SG4 predicts that a lead dopant on an antimony site in half-Heusler ZrRuSb (1 out of 8) has a density of states N(E) averaged over approximately EF ± 0.4 eV of 1.095 states/eV per atom.

GGA-PBEsol predicts that Sc5SiSe2S3 in C2/m has an enthalpy of formation of -1.69 eV atom⁻¹.

PBEsol+DMFT predicts that a silicon dopant on a germanium site in Mn2FeGeN in I4/mcm (1 out of 8) has a maximum long-time d-shell magnetic moment in the paramagnetic phase of 0.961 μB and a max. instantaneous d moment of 2.180 μB.

DFT-LDA predicts that Pd2Cu7(11-20) surface in P-31m (d_slab = 9.0 Å) (remark: doubtful: it includes the strain energy of another functional's geometry) has a surface energy γ of 2.12 J/m2.

HSE06+D3(BJ) gives TiNbSe in P4/nmm a density of states N(E) averaged over approximately EF ± 0.2 eV of 0.434 states/eV per atom.

r²SCAN gives a calcium dopant on a sodium site (site 1 of 2) in Na2InRhO4 in P2/m (1 out of 8) a substitution energy E_sub of -1.27 eV.

r²SCAN gives Sb substituting for B in Mg3BN3 in P4/mmm (1 in 8) a substitution energy E_sub of 6.25 eV.

optB88-vdW gives a neutral missing selenium atom (site 2 of 3) in TiSn3S5Se3 in P1 (simulation box of 24 atoms) a density of states N(E) averaged over approximately EF ± 0.4 eV of 0.216 states/eV per atom.

HSE gives neutral interstitial hydrogen in Zr5Cu3 in P4/mmm (simulation box of 32 atoms) (remark: doubtful: the cells may differ in a second way, such as a distortion that only some of them made, so their differences needn't come from the stated change) a density of states N(E) averaged over approximately EF ± 0.4 eV of 0.604 states/eV per atom.

HISS predicts that SrMg3Cu(110) surface in P21/m (d_slab = 8.1 Å) has a vacuum work function of 3.04 eV.

r²SCAN predicts that L12 UIr3(111) surface (d_slab = 6.9 Å) has a density of states N(E) averaged over approximately EF ± 0.2 eV of 1.153 states/eV per atom.

HISS predicts that a sulfur dopant on a tellurium site (next to 6 Bi) in SnGeBi2Te5 in R3m (1 out of 20) has a computed maximum gap around the Fermi energy of 0.327 eV and a computed E_LUMO − E_HOMO of 0.327 eV.